GaInTe2 (Pm); a calculation of effective masses (r²SCAN on HSE06+D3's structure, without spin-orbit coupling); average hole effective mass: 0.23 mₑ; m*_DOS,e: 0.47 mₑ; electron effective mass in the lightest direction: 0.22 mₑ; heaviest principal electron mass: 0.35 mₑ; splitting between the lowest and next conduction bands at the conduction band minimum: 0.03 eV; hole density-of-states effective mass: 0.37 mₑ
TlYSe2 (P63/mmc); r²SCAN+rVV10, averaged at 300 K; average hole effective mass: 0.30 mₑ